H loss from adsorbed HCOOH to give HCOO* and H* on Ir(111) after preadsorption of 1.9 C5H5 per nm², in-plane cell area 1.61 nm²; RPBE//rev-vdW-DF2 (remark: the layer has a lower arrangement that the search missed; the reactant is unbound in this method, so this means little); activation barrier from the adsorbed reactant 0.15 eV
Mo((CH₃)₃CN)2(N(CH₃)₂)2* → Mo((CH₃)₃CN)2(CH₃NCH₂)(N(CH₃)₂)* + H* on Mo(321) with 5.4 CH₃/nm² preadsorbed, in-plane cell area 1.67 nm²; rev-vdW-DF2 (remark: this method missed its lab check on clean surfaces' barriers; the layer rearranges into a higher form than its reference, and a lower one may exist; an adsorbed state may be short-lived; the barrier may be far too high, as the path may not begin at the reactant's lowest pose; the search may have missed a lower arrangement of the layer); activation barrier from the adsorbed reactant 1.11 eV